* Hf segregated at the Σ5 (210)[001] symmetric tilt grain boundary in bcc Mo, one solute atom per 0.89 nm²: RPBE (remark: only its sign in r2SCAN was checked against measurements) Rice-Wang change in the work of separation per solute atom (negative if embrittling) (solute left where the cleavage finds it) -0.14 eV